compound & case & theory & remark & result \\
\hline
amorphous SiO$_2$ surface with 4.1 OH groups per nm² & band of the bend of OH bonded to Si (the higher in wavenumber of 2 such; one mode per cell) at the reacting site before the step O-H* + O-SiH3* → (O)2SiH2* + H2 (earlier: SiH3(NiPr2) binds at O-H and loses NiPr2 as HNiPr2), A$_{cell}$ = 1.5 nm² & PBEsol & such values missed their lab check in r2SCAN+rVV10; one small patch, and a learned potential made the glass & wave number (harmonic) 1131 cm⁻¹ \\
Si(001)-2×1 surface without adsorbates & band of the bend of SiH bonded to three Si (the higher in wavenumber of 2 such; one mode per cell) at the reacting site after the step BH3(g) → BH2* + H* (at the two atoms of one dimer (bare Si and bare Si)), A$_{cell}$ = 2.4 nm² & rev-vdW-DF2 & the product may have lower forms & wave number (harmonic) 594 cm⁻¹ \\
β-Si$_3$N$_4$ & N$_{\mathrm{Si}}$, charge +2, Cs symmetry, local vibrational mode: the 3rd highest of 4, mostly of atoms other than the defect's N, in a phonon gap & RPBE at r2SCAN's lattice & its lab check passed, but had no case like this & wave number within the harmonic approximation 831 cm⁻¹ \\
4H-SiC(0001), with one OH on each top Si atom & band of the bend of OH bonded to Si (the higher in wavenumber of 2 such; one mode per cell), 1.0 nm² cell & r2SCAN+rVV10 & an idealized termination & wave number (harmonic) 1069 cm⁻¹; harmonic freq. (deuterated, H → D) 786 cm⁻¹ \\
m-HfO$_2$ & S$_{\mathrm{O}}$–H$_{\mathrm{i}}$ pair, charge +1, at a 3-fold site of O, C1 symmetry, local vibrational mode: the 2nd highest of 2, a bend or wag of H across its bond to O & PBEsol at r2SCAN's lattice & - & wave number within the harmonic approximation 877 cm⁻¹ \\
GaN(10$\bar{1}$0) surface with each top-layer Ga capped by one NH$_2$ and each top-layer N by one H & band of the antisymmetric N-H stretch of weakly hydrogen-bonded NH2 bonded to Ga (6 modes per cell), A$_{cell}$ = 1.0 nm² & r2SCAN+rVV10 & - & intensity-weighted mean harmonic frequency 3512 cm⁻¹; harmonic freq. (deuterated, H → D) 2581 cm⁻¹ \\
Ge(100)-(2×1), with one OH and one H on each dimer, and every OH on the same side of the row & band of the bend of GeH bonded to three Ge (6 modes per cell) at the reacting site before the step O-H* + HfCl4 → O-HfCl3* + HCl, 1.3 nm² cell & rev-vdW-DF2 & - & intensity-weighted mean harmonic frequency 509 cm⁻¹ \\
clean Si0.25Ge0.75(001)-2×1 & band of the Si-Ge stretch of GeH3 bonded to Si (mixed with the motion of the slab's own bonds; one mode per cell) at the reacting site after the step GeH4(g) → GeH3* + H* (at the two atoms of one dimer (bare Si and bare Si)), 2.5 nm² cell & r2SCAN+rVV10 & the product may have lower forms & wave number (harmonic) 417 cm⁻¹ \\
hydroxylated α-Al2O3(0001), with 15.3 bridging OH per nm² & band of the O-H stretch of hydrogen-bonded OH bonded to two Al and Mo (the lower in wavenumber of 2 such; one mode per cell) at the reacting site after the step O-H* + MoOCl4 → O-MoOCl3* + HCl, 1.4 nm² cell & r2SCAN+rVV10 & such values missed their lab check in r2SCAN+rVV10; the product may have lower forms & wave number (harmonic) 3439 cm⁻¹; harmonic freq. (deuterated, H → D) 2504 cm⁻¹ \\